Simulation summary

According to ωB97M-V//ωB97X-D3(BJ), gaseous CrOCl3 (name: trichlorooxochromium) has a ΔE_relax (cation, neutral geometry → cation geometry) of -0.33 eV and a ΔE_relax (anion, neutral geometry → anion geometry) of -0.48 eV.

At the r²SCAN+rVV10//rev-vdW-DF2 level, the reaction ZrBr3* → ZrBr2* + Br* on Si-terminated ZrSi2(021) (axes c < a < b) (remark: this method puts whole depositions too far uphill) shows a ΔE of reaction with adsorbates at infinite separation of -0.16 eV.

At the transition-state theory on RPBE//r²SCAN+rVV10 level, the etch step (*O)2SiCl2 + HCl(g) → (*O)SiCl3 + *OH (HCl breaking the Si-O back bond; once the site has reacted with 1 HCl) on SiO2 (amorphous, OH surface density 4.1/nm²) (attack on the 1.61 Å bond of the Si with pre-reaction bonds to O (1.60, 1.61 Å) and Cl (2.03, 2.04 Å), in a cell of 1.45 nm²) (remark: r2SCAN+rVV10 missed its lab check on barriers; one patch of a glass that a learned potential made; one site of one small amorphous model; the surface is metastable, as it has a lower form) shows a decadic logarithm of the barrier-crossing frequency per vacant site in s⁻¹ from the gas at 1 Torr and 25 °C of -23.4, a decadic logarithm of the barrier-crossing frequency per vacant site in s⁻¹ from the gas at 1 Torr and 250 °C of -12.5 and a decadic logarithm of the barrier-crossing frequency per vacant site in s⁻¹ from the gas at 1 Torr and 600 °C of -6.6.

At the vdW-DF2 level, Ru(EtCp)2 adsorbed on bare β-Mo2N(001) (coverage 0.69 per nm², intact) (remark: the same calculation in r2SCAN+rVV10 missed its lab check; partly dissociated, with a bond stretched by over 18%; the surface is metastable, as it has a lower form) shows an adsorption energy (negative if bound) of -0.78 eV.

According to DFT-LDA, La,Sc-codoped polar orthorhombic (Pca2_1) Hf0.5Zr0.5O2 with La on 3.12% and Sc on 3.12% of the cation sites and compensating vacancies on 1.56% of the O sites (fully relaxed, single Hf15Zr15LaScO63 SQS) (remark: not checked against measurements) has a theoretical E_g (counting any defect levels) of 3.39 eV.

According to r2SCAN meta-GGA, vacancy-mediated migration of Al in TiRu (Pm-3m) (substitutional on the Ru site, paired with a Ru vacancy, chemical potentials limited by the elemental phases or spontaneous vacancy formation, competing compounds neglected) (remark: this method missed its lab check; a structure wasn't relaxed in its final electronic state; an upper bound; diffusion in real samples may be far faster) has an activation energy of diffusion with equilibrium vacancies, Ru-rich of 7.19 eV and an activation energy of diffusion with equilibrium vacancies, Ti-rich of 5.49 eV.

At the optB88-vdW//rev-vdW-DF2 level, CH2CHCH(CH2)O adsorbed on the Ir(111) surface (remark: the same calculation in rev-vdW-DF2 missed its lab check) shows an energy of formation from CH4(g), H2O(g) and H2(g) of 3.19 eV.

According to DD-PBE0 on HSE06 geometries, the Zn–Ge complex (ZnSi–GeSi) in silicon-I (charge +1, spin 3/2, about C3v symmetry, nucleus: Ge with 3 Si at 2.39 Å and 1 Zn at 2.49 Å, part of the defect, 2.49 Å from the atom with the most spin) (remark: the ground state is unsure; probably depends on the cell's size; sensitive to the k-mesh) has a N↑ − N↓ in the atom's Voronoi cell of 0.219 electrons.

According to HSE06 on r²SCAN geometries, a Ga atom (bonded to 4 O; 3.13 Å from the defect) at an O vacancy holding one H (charge +1; as H on metal; the missing O was bonded to 2 In and 2 Zn; nearest metals Zn at 1.8 Å, In at 2.1 Å, In at 2.5 Å, Zn at 2.6 Å and In at 3.1 Å) in amorphous indium gallium zinc oxide with an atomic ratio of In:Ga:Zn = 3:1:2 (remark: such values missed their lab check; a learned potential made the glass; the sign means little, as η is near 1) has a ⁷¹Ga quadrupole coupling constant (C_Q) of 15.6 MHz.

At the r²SCAN+rVV10 level, layered hexagonal AlN (constrained planar) with 8.33% of the cations replaced by Y in complete columns along the c axis (unstrained Al44Y4N48 supercell) shows a crystal volume per cation-sublattice site of 20.71 Å^3 and a c/a ratio of 1.296.

According to r²SCAN+rVV10, the reaction RuO4 → RuO3* + O* (dissociative adsorption) on adsorbate-free Ru(0001) (cell cross-section 1.01 nm² parallel to the surface) (remark: not checked against measurements) has an E(product, best site found) − E(separated reactants) of -6.00 eV.

According to PBEsol (partly with r²SCAN force constants) + T-matrix and Boltzmann transport, interstitial Ti in C (Fd-3m) (neutral, 1e20 defects/cm³) (remark: the same calculation in r2SCAN missed its lab check; from a small supercell, whose images affect the defect strongly) has a κ_ph at T = 200 K of 991 W/(m K), a κ_ph at T = 400 K of 387 W/(m K) and a κ_ph at T = 600 K of 316 W/(m K).

At the r²SCAN+rVV10 + transition-state theory with a kT/h prefactor level, an N vacancy in the interfacial region of the h-BN/ML-MoS2 stack (1.8 Å into the h-BN from interface 1, total charge +1, reaction: the N vacancy + H2 → 2 H on its cations) (remark: one path at one site in one model; may include a change elsewhere in the stack; not checked against measurements) shows a log10 of the forward rate constant (s⁻¹) from the ZPE-corrected barrier at 125 °C of 10.5, a log10 of the forward rate constant (s⁻¹) from the ZPE-corrected barrier at 400 °C of 11.7, a zero-point-corrected log10 of the reverse reaction rate in s⁻¹ at 125 °C of -11.8 and a zero-point-corrected log10 of the reverse reaction rate in s⁻¹ at 400 °C of -1.5.

According to RPBE//rev-vdW-DF2, WOCl adsorbed on the Si-terminated (112) surface of tetragonal WSi2 (remark: the same calculation in rev-vdW-DF2 missed its lab check) has an adsorption energy E_ads (negative = bound) of -4.98 eV and a formation energy relative to W(s), HCl(g), H2O(g) and H2(g) of -1.58 eV.

According to optB88-vdW//rev-vdW-DF2, the bond-breaking step CHCHC* → CCHC* + H* on iodine-precovered rhodium (111), 4.0 I nm⁻² (1.01 nm² of surface per periodic cell) (remark: the same calculation in rev-vdW-DF2 missed its lab check on clean surfaces' barriers) has a reaction barrier measured from the adsorbed reactant of 0.92 eV, a reverse activation energy relative to the separately adsorbed products of 0.48 eV and a transition-state energy relative to that on the clean surface, both referenced to the gas phase of 0.65 eV.

At the RPBE//rev-vdW-DF2 level, *SiHN(CH3)2 → *SiN(CH3)2 + *H on the Co/Si-terminated CoSi(100) facet (remark: not checked against measurements) shows a ΔE of reaction with adsorbates at infinite separation of 0.31 eV.

According to HSE06-D3(BJ)//r²SCAN+rVV10, the reaction Ru(EtCp)* + H2 → RuH* + EtCpH on AlN(0001), with NH2 on three in four of the top Al atoms and NH3 on the rest, carrying the product of N-H* + Ru(EtCp)2 → N-Ru(EtCp)* + EtCpH (1.00 nm² cell) (remark: not checked against measurements; a higher saddle may lie on the way; the polar slab has an unscreened field; the precursor's own reaction is doubtful; the reference surface relaxed to a lower form) has a reaction barrier from the adsorbed state of 1.57 eV and a ΔE‡ relative to the separated reactants of 1.49 eV.

At the RPBE//rev-vdW-DF2 level, *IrI3 → *IrI2 + *I on the Al/Ir-terminated IrAl(110) facet shows a reaction barrier measured from the adsorbed reactant of 0.05 eV.

At the ωB97M-V//ωB97X-D3(BJ) level, gas-phase OH elimination from ZrF3(OH)⁻ yielding ZrF3⁻ (remark: not checked against measurements) shows a dissociation energy at 0 K of 4.71 eV.

At the HISS level, Si DB with Si_2O backbonding near the interface of HfO2/SiO2/Si(001) (0.5 Å into the Si from interface 4, the lower (001) face of Si against SiO2, total charge 0, reaction: Si• + H2O → Si-OH + H) (remark: one path at one site in one model; the released atom ends up bonded, not free; not checked against measurements) shows an energy of the transition state with respect to the neutral dangling bond plus free H2O of 0.36 eV and an energy of the final state with respect to the neutral dangling bond plus free H2O of -1.43 eV.

At the LAK with a full core hole on r²SCAN geometries level, an O atom (of a hydroxyl; neighbours Zn at 1.93 Å (which has 4 O), Zn at 2.07 Å (4 O), In at 2.43 Å (5 O); H at 0.979 Å; 0.98 Å from the defect) at interstitial H (charge +1; as a hydroxyl; nearest metals Zn at 2.4 Å, Zn at 2.5 Å, In at 2.8 Å, Ga at 3.0 Å and In at 3.1 Å) in amorphous indium gallium zinc oxide with an atomic ratio of In:Ga:Zn = 2:1:2 (1 eV broadening applied, energy calibrant: measured ZnO peak) (remark: such values missed their lab check; a learned potential made the glass) shows an O K-edge absorption onset at a cross section of 0.25 Mb of 533.54 eV, an O K-edge XAS centroid (528–548 eV) of 539.09 eV, an energy position of peak 1 of 2 in the O K-edge X-ray absorption near-edge structure of 536.8 eV and a photon energy of O K-edge absorption peak 2 of 2 of 543.8 eV.

At the HISS level, amorphous indium gallium oxide (1:1 In:Ga) with one O replaced by F (at an O site originally bonded to Ga at 1.82 Å, In at 2.03 Å, Ga at 2.11 Å) (remark: a learned potential made the glass; not checked against measurements; one site in one model) shows a V_O filling energy per ½F2 (charge 0 vacant, +1 occupied, ε_F at the CBM, negative if energy is released) of -3.69 eV and a V_O filling energy per ½F2 (charge +2 vacant, +1 occupied, ε_F at the CBM, negative if energy is released) of -6.16 eV.

At the HSE06 hybrid DFT level, a Ga-on-N antisite (GaN) in wurtzite gallium nitride (charge +2, spin 1, about C3v symmetry, nucleus: Ga with 3 N at 1.90 to 1.92 Å and 1 Ga at 2.37 Å, 2.37 Å from the atom with the most spin, mean of 3 alike) (remark: the isotropic part lacks core polarization) shows a ⁶⁹Ga isotropic hyperfine coupling of 111 MHz and a Ga-69 dipolar hyperfine constant A_dip (A∥ = A_iso + 2A_dip) of 32.4 MHz.

At the r2SCAN meta-GGA level, the vacancy–N complex (VP–NP) in cubic indium phosphide (F-43m) (charge +3, Cs symmetry, local vibrational mode: the highest of 3, mainly a stretch of In-N) shows a proportion of the vibrational mode's kinetic energy localised on the nitrogen of the defect of 0.94, a fractional contribution to the kinetic energy of the mode from one indium atom located 2.16 Å from the defect nitrogen of 0.04 and an angle of the mode eigenvector to a ⟨111⟩ axis at the defect's nitrogen atom of 23 degrees.